* At2 Hg1 in I-42d: HSE06 average electron effective mass 0.23 m0